{"formula": "HfO2", "sg": "Pca2_1", "case": "O–O defect pair (O_i–O_i), charge +1, spin 1/2, about C1 symmetry, nucleus: O with 1 O at 1.43 Å and 2 Hf at 2.07 to 2.11 Å, part of the defect, 2.54 Å from the atom with the most spin", "xc": "HSE06 hybrid DFT", "remark": "this charge is never the stable one; the electron may be partly the host's own", "principal component of A(¹⁷O) with the smallest absolute value [MHz]": 3.56, "principal component of A(¹⁷O) with the second-largest magnitude [MHz]": 4.05, "principal component of A(¹⁷O) with the largest absolute value [MHz]": -8.25, "core-polarization contribution to the ¹⁷O isotropic hyperfine coupling constant [MHz]": 2.88}
{"formula": "(101)-oriented alpha-cristobalite SiO2 with a silanol number of 4.9 OH/nm2 (all single silanols)", "case": "reaction O-WF5* + glycol → O-WF4(OCH2CH2OH)* + HF (co-reactant's ligand exchange; following O-H* + WF6 → O-WF5* + HF; the grafted W is bonded to one O of the surface), 1.63 nm² supercell", "xc": "HSE06-D3(BJ)//r²SCAN+rVV10", "remark": "r2SCAN+rVV10 missed its lab check on barriers", "reaction barrier with respect to the adsorbed initial state [eV]": 0.99, "energy of the activated complex with the isolated reactants taken as zero [eV]": -0.10, "reverse barrier from the adsorbed products [eV]": 0.95}